With r2SCAN on HSE06 geometries, we obtain for the W–O complex (W(Hf)–O(i)) in monoclinic HfO2 (charge -1, spin 1/2, about C1 symmetry, nucleus: W with 8 O at 1.96 to 2.33 Å, part of the defect and with the most spin) a net spin on the atom (in its Voronoi cell) of 0.753 electrons. With DD-PBE0 on HSE06 geometries, we obtain for Tc on the Si site in quartz (O2Si) [P3221] (charge 0, spin 1/2, about C2 symmetry, nucleus: Si with 4 O at 1.60 to 1.62 Å, 3.16 Å from the atom with the most spin, mean of 2 alike) (remark: the ground state is unsure) a net spin on the atom (in its Voronoi cell) of 0.003 electrons. With r2SCAN on HSE06 geometries, we obtain for Mg on the Si site in 3C-CSi (3C polytype, charge +1, spin 3/2, about Td symmetry, nucleus: Si with 4 C at 1.86 to 1.89 Å, 1.86 Å from the atom with the most spin, mean of 12 alike) a net spin on the atom (in its Voronoi cell) of 0.002 electrons. With DD-PBE0 on HSE06 geometries, we obtain for Os on the Ga site in wurtzite GaN (charge +3, spin 1, about C3v symmetry, nucleus: Ga with 4 N at 1.94 to 1.96 Å, 4.55 Å from the atom with the most spin, mean of 3 alike) a net spin on the atom (in its Voronoi cell) of 0.001 electrons. Calculations on W on the Hf site in HfO4Zr [Pc] (polar orthorhombic phase, Hf and Zr in alternate (001) planes, charge -1, spin 3/2, about C1 symmetry, nucleus: Hf with 7 O at 2.04 to 2.24 Å, 3.42 Å from the atom with the most spin) with HSE06 yield a net spin on the atom (in its Voronoi cell) of 0.006 electrons and a net d spin on the atom (in its PAW sphere) of 0.005 electrons. Calculations on the Rh interstitial in beta-N4Si3 (charge -2, spin 1/2, about C3h symmetry, nucleus: Rh with 3 Si at 2.45 to 2.47 Å and 3 N at 2.55 to 2.58 Å, part of the defect and with the most spin) with HSE06 (remark: this charge is never the stable one) yield a net spin on the atom (in its Voronoi cell) of 0.259 electrons, a net s spin on the atom (in its PAW sphere) of 0.118 electrons, a net p spin on the atom (in its PAW sphere) of 0.007 electrons, a net d spin on the atom (in its PAW sphere) of -0.104 electrons and a net f spin on the atom (in its PAW sphere) of 0.002 electrons. With PBEsol on HSE06 geometries, we obtain for Ru on Zr's site in monoclinic ZrO2 [P21/c] (charge -3, spin 1/2, about C1 symmetry, nucleus: Zr with 7 O at 1.98 to 2.30 Å, 3.65 Å from the atom with the most spin) (remark: this charge is never the stable one) a net spin on the atom (in its Voronoi cell) of 0.014 electrons. With PBEsol on HSE06 geometries, we obtain for the N–H complex (N(O)–H(i)) in A-type La2O3 (charge +1, spin 1/2, on the O site with 6 La at a mean 2.73 Å, about C1 symmetry, nucleus: La with 6 O at 2.30 to 2.78 Å and 1 N at 2.78 Å, 2.78 Å from the atom with the most spin) (remark: this charge is never the stable one; another electronic state than HSE06's) a net spin on the atom (in its Voronoi cell) of -0.002 electrons. With r2SCAN on HSE06 geometries, we obtain for interstitial Ta in α-Al2O3 [R-3c] (charge +1, spin 1, about S6 symmetry, nucleus: Al with 6 O at 1.82 to 2.01 Å, 2.87 Å from the atom with the most spin, mean of 6 alike) a net spin on the atom (in its Voronoi cell) of 0.009 electrons. With HSE06, we obtain for the Au–Cr complex (Au(Si)–Cr(i)) in diamond cubic Si (charge +1, spin 1, about C3v symmetry, nucleus: Cr with 9 Si at 2.49 to 2.77 Å and 1 Au at 2.59 Å, part of the defect and with the most spin) (remark: may be spin-contaminated) a net spin on the atom (in its Voronoi cell) of 3.714 electrons, a net s spin on the atom (in its PAW sphere) of 0.029 electrons, a net p spin on the atom (in its PAW sphere) of 0.030 electrons and a net d spin on the atom (in its PAW sphere) of 3.505 electrons. Calculations on the vacancy–F complex (V(Ge)–F(i)) in diamond-cubic Ge (at the measured lattice, charge -1, spin 1, about Cs symmetry, nucleus: Ge with 4 Ge at 2.45 to 2.50 Å, 2.5 Å from the atom with the most spin, mean of 2 alike) with HSE06 (remark: the ground state is unsure; probably depends on the cell's size) yield a net spin on the atom (in its Voronoi cell) of 0.044 electrons, a net s spin on the atom (in its PAW sphere) of 0.005 electrons, a net p spin on the atom (in its PAW sphere) of 0.013 electrons and a net d spin on the atom (in its PAW sphere) of 0.003 electrons. With DD-PBE0 on HSE06 geometries, we obtain for Ir on Si's site in zinc-blende SiGe [F-43m] (an ordered alloy, charge 0, spin 1/2, about C3v symmetry, nucleus: Si with 4 Ge at 2.39 to 2.40 Å, 4.03 Å from the atom with the most spin, mean of 3 alike) a net spin on the atom (in its Voronoi cell) of 0.045 electrons. Calculations on the O–S complex (O(As)–S(As)) in cubic AsGa (charge +1, spin 1/2, about Cs symmetry, nucleus: As with 4 Ga at 2.45 to 2.46 Å, 6.23 Å from the atom with the most spin, mean of 2 alike) with r2SCAN on HSE06 geometries (remark: this charge is never the stable one) yield a net spin on the atom (in its Voronoi cell) of 0.019 electrons. Calculations on the Mg–Mg complex (Mg(Ga)–Mg(Ga)) in zinc-blende GaP (charge -1, spin 1/2, about C2v symmetry, nucleus: Ga with 4 P at 2.33 to 2.37 Å, 4.47 Å from the atom with the most spin, mean of 4 alike) with DD-PBE0 on HSE06 geometries (remark: probably depends on the cell's size) yield a net spin on the atom (in its Voronoi cell) of 0.000 electrons.